Simulation summary

alpha-Al2O3 (R-3c, #167), chromium interstitial by DD-RSH-CAM (remark: the guest may have taken a host atom's site) → distance from the Cr atom to its nearest neighbour, O (charge +4) 1.76 Å, distance from the Cr atom to its nearest neighbour, O (charge +3) 1.91 Å
alpha-quartz GeO2, substitutional chromium impurity at the germanium site by HSE06 → distance from the Cr atom to its nearest neighbour, O (charge +2) 1.62 Å, displacement of the Cr atom from the lattice site (charge +2) 0.05 Å, distance from the Cr atom to its nearest neighbour, O (charge +1) 1.68 Å, displacement of the Cr atom from the lattice site (charge +1) 0.02 Å, distance from the Cr atom to its nearest neighbour, O (charge 0) 1.75 Å, displacement of the Cr atom from the lattice site (charge 0) 0.00 Å
HfO2 (P42/nmc), interstitial Cr by DD-RSH-CAM (remark: this charge state isn't settled) → distance from the Cr atom to its nearest neighbour, O (charge 0) 2.11 Å
polar orthorhombic ZrO2, chromium interstitial by r2SCAN (remark: this charge state isn't settled) → distance from the Cr atom to its nearest neighbour, O (charge +6) 1.74 Å, distance from the Cr atom to its nearest neighbour, O (charge +5) 1.77 Å, distance from the Cr atom to its nearest neighbour, O (charge +4) 1.82 Å, distance from the Cr atom to its nearest neighbour, O (charge +3) 1.89 Å, distance from the Cr atom to its nearest neighbour, O (charge +2) 1.91 Å, distance from the Cr atom to its nearest neighbour, O (charge +1) 1.95 Å
sinoite (Si2ON2), substitutional chromium impurity at the silicon site by r2SCAN → distance from the Cr atom to its nearest neighbour, O (charge -2) 1.91 Å, displacement of the Cr atom from the lattice site (charge -2) 0.33 Å, distance from the Cr atom to its nearest neighbour, N (charge -3) 1.98 Å, displacement of the Cr atom from the lattice site (charge -3) 0.50 Å, distance from the Cr atom to its nearest neighbour, O (charge -4) 2.02 Å, displacement of the Cr atom from the lattice site (charge -4) 0.61 Å
rhombohedral BaTiO3 (R3m), Cr on Ba's site by HSE06 → distance from the Cr atom to its nearest neighbour, O (charge 0) 2.02 Å, displacement of the Cr atom from the lattice site (charge 0) 1.26 Å
A-La2O3, substitutional chromium impurity at the lanthanum site by r2SCAN → distance from the Cr atom to its nearest neighbour, O (charge 0) 1.87 Å, displacement of the Cr atom from the lattice site (charge 0) 0.70 Å, distance from the Cr atom to its nearest neighbour, O (charge -1) 1.98 Å, displacement of the Cr atom from the lattice site (charge -1) 0.95 Å, distance from the Cr atom to its nearest neighbour, O (charge -2) 2.12 Å, displacement of the Cr atom from the lattice site (charge -2) 0.65 Å